DFT results

When a substitutional platinum atom next to a substitutional selenium atom in diamond cubic elemental silicon (net spin 1 μB at charge +1 and 2 μB at charge 0) is calculated with HSE06 + one-dimensional multiphonon theory (remark: the spin is unsure; from an extrapolated curve; other routes probably dominate; such values missed their lab check badly, and real capture can be far faster), the hole capture cross-section σ_p at 150 K via direct multiphonon emission, defect charge q = 0 before capture is 1.1e-24 cm², the hole capture cross-section σ_p at 450 K via direct multiphonon emission, defect charge q = 0 before capture is 3.9e-20 cm², the hole capture coefficient C_p at 300 K by direct multiphonon capture, initial charge state 0 is 1.1e-14 cm³/s and the E_a(σ_p) near 300 K, q = 0 before capture is 0.26 eV.